Calculations on a surface Hf atom (bonded to 6 O, and to N of the adsorbate; 3.0 Å below the adsorbate-free surface's top heavy atom) beside the adsorbed product of the step O-H* + Hf(NMe2)4 → O-Hf(NMe2)3* + HNMe2 on amorphous HfO2 surface at a coverage of 6.7 OH per nm² (surface coverage 0.84 nm⁻²) with r2SCAN+rVV10 (remark: one small patch, and a learned potential made the glass; the product may have lower forms) yield a shortest bond length Hf-O of 2.06 Å, a longest bond length Hf-O of 2.30 Å and a bond length Hf-N (to the adsorbate) of 2.29 Å.